Calculated properties

With PET-OMAD-S (machine-learned potential), we obtain for MgSn$_{2}$ (R32) a mean atomic volume of 24.5 Å³/atom. Calculations on NbWMoS$_{6}$ (Cm) with r²SCAN+rVV10 yield a mean atomic volume of 18.4 Å³/atom. Calculations on PtPdAgGa (Cmm2) with PET-MAD-S 1.6 (machine-learned potential) yield a mean atomic volume of 15.3 Å³/atom. Calculations on Ti2Mo2Cu (I4/mmm) with DFT (r2SCAN) yield a mean atomic volume of 15.2 Å³/atom.